Task: estimate the GLLB-SC result for trigonal GeSi5 (No. 156) (pressurized to 4 GPa).
Answer: theoretical band gap 0.87 eV

Q: What does rev-vdW-DF2 give for trigonal WMoSe2Te2 (No. 156) (+0.75% [11-20] uniaxial strain)?
A: The hole mass (harmonic mean over directions) is 1.123 m_e, the energy relative to the unstrained cell is 0.546 meV/atom and the uniaxial stress, positive in tension is 1.061 GPa.

Task: estimate the RPBE result for cubic Laves phase SrPd2.
Answer: lowest optical phonon at the zone centre (negative if imaginary) 74.24 cm⁻¹

Q: What does r2SCAN+rVV10 give for rhombohedral SnSi3Ge4 (No. 160)?
A: The volume is 23.0 Å³ per atom.